{"compound": "SnMnTeO₆", "space_group": "P321", "method": "r²SCAN+U and HSE06", "elastic constant (C11) [GPa]": 269, "elastic constant (C12) [GPa]": 117, "elastic constant (C13) [GPa]": 109, "elastic constant (C33) [GPa]": 188, "elastic constant (C44) [GPa]": 63.4, "elastic constant (C14) [GPa]": 2.1}
{"compound": "BeMgTe₂", "space_group": "Pmn2₁", "method": "r²SCAN+rVV10 and r²SCAN", "elastic constant (C11) [GPa]": 79.1, "elastic constant (C12) [GPa]": 21.6, "elastic constant (C13) [GPa]": 32.1, "elastic constant (C22) [GPa]": 89.3, "elastic constant (C23) [GPa]": 42.8, "elastic constant (C33) [GPa]": 68.3}
{"compound": "CoI₂O₆", "space_group": "P2₁", "method": "r²SCAN and HSE06", "elastic constant (C44) [GPa]": 30.4, "elastic constant (C55) [GPa]": 30.7, "elastic constant (C66) [GPa]": 19.3, "elastic constant (C15) [GPa]": 1.3, "elastic constant (C25) [GPa]": -0.6, "elastic constant (C35) [GPa]": 0.0}
{"compound": "AlLiGe", "space_group": "F4̄3m", "method": "r²SCAN", "elastic constant (C11) [GPa]": 133, "elastic constant (C12) [GPa]": 27.5, "elastic constant (C44) [GPa]": 63.0}
{"compound": "GaZn₂AgTe₄", "space_group": "I4̄2m", "method": "r²SCAN+rVV10 and r²SCAN", "elastic constant (C11) [GPa]": 69.9, "elastic constant (C12) [GPa]": 41.8, "elastic constant (C13) [GPa]": 42.5, "elastic constant (C33) [GPa]": 67.5, "elastic constant (C44) [GPa]": 28.8, "elastic constant (C66) [GPa]": 28.8}
{"compound": "NbAu₃Te₂Se₂", "space_group": "Cmm2", "method": "r²SCAN+rVV10 and r²SCAN", "elastic constant (C11) [GPa]": 65.5, "elastic constant (C12) [GPa]": 25.6, "elastic constant (C13) [GPa]": 20.0, "elastic constant (C22) [GPa]": 61.3, "elastic constant (C23) [GPa]": 18.6, "elastic constant (C33) [GPa]": 65.2}
{"compound": "IrNbSe₄", "space_group": "Cm", "method": "r²SCAN+rVV10 and r²SCAN", "elastic constant (C46) [GPa]": -14.7}
{"compound": "Ga₃Na₄Ge₃O₁₂I", "space_group": "P4̄3n", "method": "r²SCAN", "elastic constant (C11) [GPa]": 76.2, "elastic constant (C12) [GPa]": 48.7, "elastic constant (C44) [GPa]": 26.2}
{"compound": "TiIn₂CaO₆", "space_group": "R3", "method": "r²SCAN", "elastic constant (C11) [GPa]": 279, "elastic constant (C12) [GPa]": 148, "elastic constant (C13) [GPa]": 106, "elastic constant (C33) [GPa]": 223, "elastic constant (C44) [GPa]": 61.1, "elastic constant (C14) [GPa]": 9.3}
{"compound": "TiFe₂Ca₃O₈", "space_group": "P2₁", "method": "r²SCAN+U and HSE06", "elastic constant (C44) [GPa]": 75.8, "elastic constant (C55) [GPa]": 77.4, "elastic constant (C66) [GPa]": 61.7, "elastic constant (C15) [GPa]": 0.1, "elastic constant (C25) [GPa]": -2.6, "elastic constant (C35) [GPa]": -0.4}
{"compound": "AlIn₂Sb₃", "space_group": "I4̄m2", "method": "r²SCAN+rVV10 and r²SCAN", "elastic constant (C11) [GPa]": 88.8, "elastic constant (C12) [GPa]": 22.5, "elastic constant (C13) [GPa]": 38.4, "elastic constant (C33) [GPa]": 71.8, "elastic constant (C44) [GPa]": 32.6, "elastic constant (C66) [GPa]": 17.1}
{"compound": "LaCuZnAs2", "space_group": "P3m1", "method": "r²SCAN", "elastic constant (C11) [GPa]": 153, "elastic constant (C12) [GPa]": 40.7, "elastic constant (C13) [GPa]": 46.5, "elastic constant (C33) [GPa]": 149, "elastic constant (C44) [GPa]": 1.9, "elastic constant (C14) [GPa]": 6.3}
{"compound": "Be₂RbF₅", "space_group": "C2", "method": "r²SCAN", "elastic constant (C46) [GPa]": -5.2}
{"compound": "Cu2AsPO7", "space_group": "Cm", "method": "r²SCAN and HSE06", "elastic constant (C46) [GPa]": 16.4}
{"compound": "V₂HfSr₃O₉", "space_group": "C2", "method": "r²SCAN+U and HSE06", "elastic constant (C11) [GPa]": 303, "elastic constant (C12) [GPa]": 95.5, "elastic constant (C13) [GPa]": 100, "elastic constant (C22) [GPa]": 307, "elastic constant (C23) [GPa]": 104, "elastic constant (C33) [GPa]": 300}
{"compound": "Ti₂Zn₂CaO₇", "space_group": "Imm2", "method": "r²SCAN", "elastic constant (C44) [GPa]": 54.9, "elastic constant (C55) [GPa]": 43.5, "elastic constant (C66) [GPa]": 69.0}